Calculated properties

At the LC-ωPBE-D3(BJ)/SMD//B3LYP-D4 level, the combined attack of HF(aq) and H₃O⁺(aq) that cleaves the Si–N bond in silicon nitride modeled as the cluster Si(OH)₃-NHSi(OH)₃ (explicit solvation by 3 extra waters, 1 molar etchant in preassociated form, associative channel) (remark: this method missed its lab check; ωB97M-V's Si-N barriers are far below those from measured etch rates) shows an overall free-energy barrier ΔG‡ (25 °C, largest climb from the reactants or any earlier minimum) of 31.2 kJ/mol and a decadic logarithm of the Eyring–Polanyi rate per bond in s⁻¹ at 25 °C with the pre-formed etchant complex at 1 mol dm⁻³ of 7.3.

According to rev-vdW-DF2, CHCHCO on the (0001) surface of ruthenium (remark: this method missed its lab check) has a ΔEf (vs. CH₄(g), H₂O(g), H₂(g)) of 2.67 eV.

According to PBE0-D3(BJ)//ωB97X-D3(BJ), the reactant-side complex on the gas-phase abstraction pathway from ZrF₄ + H to ZrF₃ + HF (in the doublet electronic state) (remark: not checked against measurements) has a H_rel (298 K, separated reactants as zero) of 0.6 kJ/mol.

According to detailed balance with unit sticking on optB88-vdW//rev-vdW-DF2, CH3CH2CH2CH3 adsorbed on Al-terminated RuAl(100) (remark: the same calculation in rev-vdW-DF2 missed its lab check on binding energies) has a log10 of the thermal desorption rate constant k_des in s⁻¹ at 200 °C of 11.1, a log10 of the thermal desorption rate constant k_des in s⁻¹ at 300 °C of 11.8 and a log10 of the thermal desorption rate constant k_des in s⁻¹ at 400 °C of 12.2.